Computed values

Sn₃AuBa (space group I4mm, No. 107), Cd_Au center, on 1 of 5 sublattice sites; r2SCAN; lattice parameter a: 5.106 Å; length of lattice vector c: 11.17 Å; average distance from the dopant site to its 5 nearest neighbors: 2.910 Å; per-atom volume change ΔV/V_0: 1.679 %